Calculated properties

orthorhombic Ba1 O3 Sr2 (Immm, no. 71), (100) face, 5.5 Å film by DFT-PBEsol → ionisation energy 2.73 eV
monoclinic F8 Mg1 O2 V2 (C2/m, no. 12), atomically thin sheet, 1 layer by r²SCAN+D3(BJ) → calculated lowest direct bandgap 3.835 eV
RbGeSbBr6 (P312), (11-20) surface, 10.8 Å film by DFT-HSE06 (remark: doubtful: it includes the strain energy of another functional's geometry) → surface energy γ 0.08 J m-2
Cs2GeBr5I (I4mm) by DFT-PBEsol → polycrystalline shear modulus in the Voigt-Reuss-Hill approximation 5.97 GPa, isotropic Young's modulus in the Voigt–Reuss–Hill (VRH) scheme 15.17 GPa, second-order elastic constant C11 19.66 GPa, second-order elastic constant C12 5.20 GPa, second-order elastic constant C13 8.68 GPa, second-order elastic constant C33 14.84 GPa
orthorhombic Al4 Au1 Pd1 Y2 (Amm2, no. 38), neutral Y vacancy (next to 10 Al, 2 Au, 3 Pd and 2 Y), 32-atom cell, from the pure elements by DFT-r2SCAN → E_form 3.24 eV
tetragonal Au1 In2 Sc3 (P4/mmm, no. 123), (110) face, 9.4 Å film by DFT-r2SCAN → mean NN distance 2.938 Å, film thickness t from the outermost nuclear positions 7.247 Å, minimum nearest-neighbour distance 2.760 Å
tetragonal As2 Ba1 Pt2 (I4/mmm, no. 139), (100) face, 6.7 Å film by r²SCAN+SOC → calculated band gap 0.00 eV
orthorhombic Cl1 Sc1 Se1 (Pmmn, no. 59), atomically thin sheet, 1 layer by DFT-r2SCAN → ionisation energy 6.33 eV
hexagonal Cl2 H12 Sr7 (P-6, no. 174), K on the Sr site (3-fold site), 1 in 14 by r²SCAN-L (remark: doubtful: it includes the strain energy of another functional's geometry) → substitution energy 3.68 eV
cubic As1 Ni2 (Fm-3m, no. 225), Ga on the As site, 12.5% Ga by DFT-PBEsol → D(E) averaged from about 0.4 eV below to about 0.4 eV above E_F 0.771 states/eV per atom
rhombohedral Au3 Sr1 (R-3m, no. 166) by DFT-PBEsol → θ_D from elastic constants 156.4 K
Ca2Ni2OF11 (P1), middle pair by DFT-PBEsol → total spin moment per cell 2 μB, largest atomic spin magnetic moment 0.759 μB, binding energy E_b of the defect pair (negative for attraction) -2.552 eV
tetragonal Ta3 W2 (I4/mmm, no. 139), Re on the W site, 1 in 10 by r²SCAN+SOC → D(E) averaged from about 0.4 eV below to about 0.4 eV above E_F 0.848 states/eV per atom
CrCo3 (I4/mmm), (100) surface, 3.5 Å film by MEAM (force field) → surface energy γ 1.87 J m-2
monoclinic ordered ZnSe0.2Te0.8 (Cm, no. 8) by DFT-PBEsol → average volume per atom 26.6 Å^3/atom
rhombohedral Sc8 Se1 Si3 Te4 (R-3m, no. 166), neutral Te-on-Si antisite, 32-atom cell by r²SCAN+SOC → D(E) averaged from about 0.4 eV below to about 0.4 eV above E_F 0.404 states/eV per atom
cubic double perovskite Sr2AlTaO6, Te on the Ta site, 1 in 4 by DFT-PBEsol → substitution energy 8.09 eV
rhombohedral Ag3 Al3 Co1 (R3m, no. 160) by EAM (force field) → average volume per atom 16.0 Å^3/atom
RbK4CuO2Se (P4/mmm), Cs substituting for Rb, 1 in 4 by DFT-HSE06 (remark: doubtful) → calculated largest energy gap near the Fermi level 2.602 eV
In6PAs2Sb3 (Cm), neutral As vacancy (site 2 of 2), 24-atom cell, from the pure elements by DFT-HSE06 (remark: doubtful: it includes the strain energy of another functional's geometry) → E_form 2.53 eV
monoclinic ordered Zr0.5Ti0.5O2 (P2/c, no. 13), (010) face, 10.2 Å film by PBEsol+U → ionisation energy 7.81 eV
monoclinic Hf1 Se8 Ti2 V1 (P2/m, no. 10) by r²SCAN+D3(BJ) → mean interlayer distance 6.053 Å
orthorhombic ordered Mg0.25Cd0.75S0.75Se0.25 (Pmmm, no. 47) by MACE-MPA-0 (machine-learned potential) → v_t (polycrystal) 2.448 km s⁻¹, θ_D from elastic constants 295.7 K
monoclinic Ag1 C1 N1 O1 (P2_1/m, no. 11), Se on the C site, 1 in 8 by PBE0-1/3 → calculated E_LUMO − E_HOMO 3.456 eV
tetragonal Mg1 Ni2 Si2 (I4/mmm, no. 139), (100) face, 11.4 Å film by vdW-DF3-opt2 → D(E) averaged from about 0.2 eV below to about 0.2 eV above E_F 0.462 states/eV per atom
tetragonal ordered ZnSi0.5Ge0.5P2 (I-4, no. 82), neutral Zn-on-Ge antisite, 40-atom cell by DFT-HSE06 → calculated largest energy gap near the Fermi level 1.796 eV, calculated E_LUMO − E_HOMO 0.000 eV
cubic Co4 Nb1 Zr1 (F-43m, no. 216), neutral Zr-on-Co antisite, 24-atom cell by DFT-HSE06 → D(E) averaged from about 0.4 eV below to about 0.4 eV above E_F 0.585 states/eV per atom, electron spin polarization in an energy window around E_F 22.09 %, total spin moment per cell 21.67 μB, largest atomic spin magnetic moment 1.892 μB
monoclinic C3 Hf1 N2 Y4 (Cm, no. 8) by DFT-HSE06 → calculated band gap 0.00 eV
Ni2SnTe2 (P63/mmc), sheet, 2 layers by HSE06+D3(BJ) → workfunction 5.16 eV
monoclinic Co10 Cu1 Ni1 (Cm, no. 8) by EAM (force field) → compression modulus 181 GPa
Lu3Al5O12 (Ia-3d) by EV93 → calculated largest energy gap near the Fermi level 5.282 eV, calculated E_LUMO − E_HOMO 5.282 eV; vs observed: band gap = 7.0 eV (garnet)
monoclinic Br4 Cl2 Ru1 Tl2 (C2/m, no. 12) by DFT-HSE06 → largest atomic spin magnetic moment 1.517 μB